First-principles data

According to r2SCAN, RuN4H14S2O6 in P21/c, #14 has a r²SCAN energy gap without spin-orbit interaction of 3.06 eV. According to r2SCAN, Sr5Sb2OS in P4/mmm, #123 has a r²SCAN energy gap without spin-orbit interaction of 1.33 eV. At the r2SCAN level, TeSO4 in C2/c, #15 shows a r²SCAN energy gap without spin-orbit interaction of 2.71 eV. According to r2SCAN, AgInF4 in Cmmm has a r²SCAN energy gap without spin-orbit interaction of 1.44 eV.